First-principles data

- H|Si3Ge1|Br with 6×10¹² electrons per cm²: our DFT code (LDA, rigid bands) electric-field-induced change in E$_g$ -137 meV
- F/H co-terminated diamond (111) (66.7% F, 33.3% H, ε = −3%): VASP (PBE) grafting energy 0.750 eV per site